First-principles data

Task: estimate the LDA result for Hf7TiC8 (space group C2/m).
Answer: electronic density of states near the Fermi level (within about 0.4 eV) 0.153 states/eV per atom

Task: estimate the r²SCAN+SOC result for V$_\text{Mg}^{0}$ (site 2 of 3) in Mg$_5$Y$_6$Bi intermetallic (space group Immm) (cell size N$_{atoms}$ = 24).
Answer: electronic density of states near the Fermi level (within about 0.4 eV) 0.894 states/eV per atom

Q: What does vdW-DF2 give for V$_\text{Ge}^{0}$ in Hf$_3$Ge (hafnium germanide) (space group P1) (cell size N$_{atoms}$ = 32)?
A: The electronic density of states near the Fermi level (within about 0.4 eV) is 0.944 states/eV per atom.

Q: What does r2SCAN give for a neutral Zn-on-Ru antisite in RuZnSn4 (space group I4/mcm) (24-atom cell)?
A: The electronic density of states near the Fermi level (within about 0.4 eV) is 0.399 states/eV per atom.

Task: estimate the r2SCAN result for Ca$_2$IrSn$_8$ intermetallic (space group P4/mmm).
Answer: electronic density of states near the Fermi level (within about 0.4 eV) 0.355 states/eV per atom

Q: What does r²SCAN+SOC give for La$_\text{Sr}$ (9-fold site) in Sr$_5$Ag$_2$In intermetallic (space group Fmmm) (site fraction 1/20)?
A: The electronic density of states near the Fermi level (within about 0.4 eV) is 0.786 states/eV per atom.

Q: What does r²SCAN+rVV10 give for Ir$_5$Ge$_7$ (iridium germanide) (space group I4mm)?
A: The electronic density of states near the Fermi level (within about 0.4 eV) is 0.373 states/eV per atom.

Task: estimate the HSE06 result for Ca$_2$LaYGa$_4$Ge$_4$ (space group C2/m).
Answer: electronic density of states near the Fermi level (within about 0.4 eV) 0.290 states/eV per atom